At the r2SCAN+rVV10 shifted to the HSE06 gap level, moctezumite (O$_8$PbTe$_2$U) shows a long-wavelength refractive index of 2.17, a high-frequency dielectric constant of 4.69, a real part of the complex refractive index at 589 nm of 2.24, a double refraction at long wavelengths of 0.114, an optical birefringence at 589 nm of 0.127 and an Abbe number (ν$_d$) of 20.